First-principles data

crystal  symmetry  measured  functional  rigidity modulus [GPa]  Young's modulus [GPa]
hexagonal RbZr₄TaO₂N₄  #187  -  r2SCAN  106  269
Ba2PbTiO6  Fm-3m  -  r2SCAN  90  225
tetragonal Ti₃Ni  #133  -  r2SCAN  29  81
rhombohedral ZnHfO₃  #148  -  r2SCAN  43  119
orthorhombic MgCdHfS₄  #74  -  r2SCAN+rVV10  25  67
orthorhombic manganese orthosilicate (Mn₂SiO₄)  #62  shear modulus = 54 GPa (olivine, single crystal, 298 K, isotropic average)  r2SCAN+U  53  140
Ni5Ga2SiB2  P4/mbm  -  r2SCAN  45.6  127
orthorhombic SrLa₄NiS₄  #63  -  PBEsol  34  87
rhombohedral Y₉RhTe₈  #148  -  r2SCAN+rVV10  34  84
cubic NaY₃GeS₃  #214  -  r2SCAN  47  114
triclinic CrZr₃₁O₁₅N₃₃  #1  -  r2SCAN  96  250
monoclinic GaIrTe₄  #10  -  r2SCAN+D4  29  74
orthorhombic CsLaNb₂O₇  #26  -  r2SCAN  40  101
ThAu2Si2  I4/mmm  -  r2SCAN  53  140
Ba3Y2O5F2  I4/mmm  -  r2SCAN  38  100
orthorhombic ScZr₅ZnSb  #71  -  r2SCAN+rVV10  50  128